Computed values

clean molybdenum (110) versus OH-terminated amorphous SiO2 (4.1 OH/nm²), initial uptake of Mo(CO)6 after the inhibitor benzenethiol (100 Pa; a layer with a one-molecule gap in each cell wherever it stays), at 10 Pa precursor / transition-state theory on rev-vdW-DF2//r2SCAN+rVV10 (no better than guessing on published processes) (remark: this method missed its lab check on sticking probabilities; first steps on ideal surfaces, not a film's selectivity; one patch of a glass that a learned potential made; the slab has a lower form; this approach missed its lab check on selectivity; uptake on Mo(110) may be too high) / base-10 logarithm of the uptake rate on Mo(110) relative to SiO2 at 150 °C: 11.6 / base-10 logarithm of the uptake rate on Mo(110) relative to SiO2 at 250 °C: 10.3 / base-10 logarithm of the uptake rate on Mo(110) relative to SiO2 at 350 °C: 9.3